Calculated properties

Formula, Space group, Case, lab value, Method, Remark, Result
BaCu₂O₄, #128, temperature: 300, -, Boltzmann equation in r2SCAN+U, -, "mean lattice thermal conductivity at 300 K by the Boltzmann equation in r2SCAN+U 11.31 W/(m K); lattice thermal conductivity in r2SCAN+U at 300 K in the worst direction 3.22 W/(m K); ratio of the lattice thermal conductivity in r2SCAN+U at 300 K in the best direction to that in the worst 8.5; mean width of the phonons, as a share of their frequency, in r2SCAN+U at 300 K 2.2 %; share of the lattice thermal conductivity that is tunnelling between modes at 300 K by the Boltzmann equation in r2SCAN+U 4.95 %"
MgMn(CO₃)₂, #148, temperature: 300, -, Boltzmann equation in r2SCAN+U, without scattering by spins, mean lattice thermal conductivity at 300 K by the Boltzmann equation in r2SCAN+U 8.53 W/(m K); lattice thermal conductivity in r2SCAN+U at 300 K in the worst direction 7.60 W/(m K); ratio of the best direction's lattice thermal conductivity to the worst's at 300 K by the Boltzmann equation in r2SCAN+U 1.19
MoO₂F, #176, temperature: 300, -, Boltzmann equation in r2SCAN+U, without scattering by spins, mean lattice thermal conductivity at 300 K by the Boltzmann equation in r2SCAN+U 3.34 W/(m K)
Ni2(TeO3)F2, Pnma, temperature: 300, -, Boltzmann equation in r2SCAN+U, without scattering by spins, mean lattice thermal conductivity at 300 K by the Boltzmann equation in r2SCAN+U 5.57 W/(m K); lattice thermal conductivity in its worst direction at 300 K by the Boltzmann equation in r2SCAN+U 4.69 W/(m K); ratio of the best direction's lattice thermal conductivity to the worst's at 300 K by the Boltzmann equation in r2SCAN+U 1.52
beta-V₂O₅, -, temperature: 300, V2O5 (Pmmn): thermal conductivity 4.4 W/(m K) (298 K), Boltzmann equation in r2SCAN+U+rVV10, -, "mean lattice thermal conductivity at 300 K by the Boltzmann equation in r2SCAN+U 6.86 W/(m K); lattice thermal conductivity in r2SCAN+U with dispersion forces at 300 K in the worst direction 2.02 W/(m K); ratio of the best direction's lattice thermal conductivity to the worst's at 300 K by the Boltzmann equation in r2SCAN+U 5.89; mean width of the phonons, as a share of their frequency, in r2SCAN+U with dispersion forces at 300 K 2.3 %; share of the lattice thermal conductivity that is tunnelling between modes at 300 K by the Boltzmann equation in r2SCAN+U 7.34 %"
double perovskite Sr₂CuTeO₆, -, temperature: 300, -, Boltzmann equation in r2SCAN+U, without scattering by spins, mean lattice thermal conductivity at 300 K by the Boltzmann equation in r2SCAN+U 2.85 W/(m K); lattice thermal conductivity in r2SCAN+U at 300 K in the worst direction 2.43 W/(m K); ratio of the lattice thermal conductivity in r2SCAN+U at 300 K in the best direction to that in the worst 1.3
Ni2SiO4, Fd-3m, temperature: 300, -, Boltzmann equation in r2SCAN+U, without scattering by spins, mean lattice thermal conductivity at 300 K by the Boltzmann equation in r2SCAN+U 28.11 W/(m K); lattice thermal conductivity in r2SCAN+U at 300 K in the worst direction 28.1 W/(m K); ratio of the best direction's lattice thermal conductivity to the worst's at 300 K by the Boltzmann equation in r2SCAN+U 1.00
MgMo₂O₇, #14, temperature: 300, -, Boltzmann equation in r2SCAN+U, -, "mean lattice thermal conductivity at 300 K by the Boltzmann equation in r2SCAN+U 1.07 W/(m K); lattice thermal conductivity in its worst direction at 300 K by the Boltzmann equation in r2SCAN+U 0.69 W/(m K); ratio of the best direction's lattice thermal conductivity to the worst's at 300 K by the Boltzmann equation in r2SCAN+U 1.92; mean width of the phonons, as a share of their frequency, in r2SCAN+U at 300 K 7.9 %; share of the lattice thermal conductivity that is tunnelling between modes in r2SCAN+U at 300 K 51 %"
WO3, P63, temperature: 300, -, Boltzmann equation in r2SCAN+U, -, "mean lattice thermal conductivity at 300 K by the Boltzmann equation in r2SCAN+U 6.25 W/(m K); lattice thermal conductivity in r2SCAN+U at 300 K in the worst direction 5.30 W/(m K); ratio of the lattice thermal conductivity in r2SCAN+U at 300 K in the best direction to that in the worst 1.5; mean width of the phonons, as a share of their frequency, in r2SCAN+U at 300 K 1.7 %; share of the lattice thermal conductivity that is tunnelling between modes at 300 K by the Boltzmann equation in r2SCAN+U 10.67 %"
Rb₂CuOsO₆, #139, temperature: 300, -, Boltzmann equation in r2SCAN+U, without scattering by spins, mean lattice thermal conductivity at 300 K by the Boltzmann equation in r2SCAN+U 3.50 W/(m K); lattice thermal conductivity in r2SCAN+U at 300 K in the worst direction 1.12 W/(m K); ratio of the lattice thermal conductivity in r2SCAN+U at 300 K in the best direction to that in the worst 4.2
AgCuVO₄, #62, temperature: 300, -, Boltzmann equation in r2SCAN+U, without scattering by spins, mean lattice thermal conductivity at 300 K by the Boltzmann equation in r2SCAN+U 1.51 W/(m K); lattice thermal conductivity in its worst direction at 300 K by the Boltzmann equation in r2SCAN+U 1.32 W/(m K); ratio of the best direction's lattice thermal conductivity to the worst's at 300 K by the Boltzmann equation in r2SCAN+U 1.23
Ti₅Sn₃O₁₆, #115, temperature: 300, -, Boltzmann equation in r2SCAN+U, -, "mean lattice thermal conductivity at 300 K by the Boltzmann equation in r2SCAN+U 6.10 W/(m K); lattice thermal conductivity in r2SCAN+U at 300 K in the worst direction 2.57 W/(m K); ratio of the lattice thermal conductivity in r2SCAN+U at 300 K in the best direction to that in the worst 3.1; mean width of the phonons, as a share of their frequency, in r2SCAN+U at 300 K 3.7 %; share of the lattice thermal conductivity that is tunnelling between modes at 300 K by the Boltzmann equation in r2SCAN+U 13.41 %"
Mg₃MnO₄, #166, temperature: 300, -, Boltzmann equation in r2SCAN+U, without scattering by spins, mean lattice thermal conductivity at 300 K by the Boltzmann equation in r2SCAN+U 16.39 W/(m K); lattice thermal conductivity in r2SCAN+U at 300 K in the worst direction 12 W/(m K); ratio of the best direction's lattice thermal conductivity to the worst's at 300 K by the Boltzmann equation in r2SCAN+U 1.55
MgVO₂, #166, "temperature: 300, grain: 20", -, Boltzmann equation in r2SCAN+U, without scattering by spins, mean lattice thermal conductivity at 300 K by the Boltzmann equation in r2SCAN+U 37.22 W/(m K); lattice thermal conductivity in its worst direction at 300 K by the Boltzmann equation in r2SCAN+U 30.72 W/(m K); ratio of the best direction's lattice thermal conductivity to the worst's at 300 K by the Boltzmann equation in r2SCAN+U 1.32; mean lattice thermal conductivity in r2SCAN+U at 300 K in grains of 20 nm 13.2 W/(m K)
WBO₄, #141, "temperature: 300, grain: 20", -, Boltzmann equation in r2SCAN+U, without scattering by spins, mean lattice thermal conductivity at 300 K by the Boltzmann equation in r2SCAN+U 45.52 W/(m K); lattice thermal conductivity in its worst direction at 300 K by the Boltzmann equation in r2SCAN+U 39.32 W/(m K); ratio of the best direction's lattice thermal conductivity to the worst's at 300 K by the Boltzmann equation in r2SCAN+U 1.47; mean lattice thermal conductivity in r2SCAN+U at 300 K in grains of 20 nm 8.9 W/(m K)